Calculated properties

At the vdW-DF-cx level, manganese replacing iron (Mn_Fe) in rhombohedral bismuth ferrite (on 1 of 6 sublattice sites) (remark: doubtful: it includes the strain energy of another functional's geometry) shows an energy of substitution of -0.86 eV.

At the PBEsol level, zirconium replacing gallium (Zr_Ga) in ordered Al1.5Ga0.5O3 (space group R3) (on 1 of 4 sublattice sites) shows an energy of substitution of -0.45 eV.

According to r2SCAN, carbon replacing nitrogen (C_N) in TaMoN (space group P4/nmm) (on 1 of 8 sublattice sites) has an energy of substitution of 1.04 eV.

At the PBEsol level, magnesium replacing scandium (Mg_Sc) (site 1 of 3) in Sc5GaN6 (space group C2/m) (on 1 of 10 sublattice sites) shows an energy of substitution of 3.47 eV.

According to PET-OMat-S+D3(BJ) (machine-learned potential), tin replacing arsenic (Sn_As) (site 2 of 2) in In6P3As2Sb (space group P3m1) (on 1 of 6 sublattice sites) has an energy of substitution of 1.21 eV.

According to PBEsol, tin replacing germanium (Sn_Ge) in tungsten digermanide (WGe2) (space group I4/mmm) (on 1 of 18 sublattice sites) has an energy of substitution of 0.95 eV.

According to PBEsol, germanium replacing silicon (Ge_Si) (site 1 of 8) in HfW2TiSi4 (space group Pm) (on 1 of 16 sublattice sites) has an energy of substitution of 0.59 eV.

At the r2SCAN level, manganese replacing cobalt (Mn_Co) in KCoO2 (space group Cmme) (on 1 of 8 sublattice sites) (remark: doubtful: it includes the strain energy of another functional's geometry) shows an energy of substitution of -1.36 eV.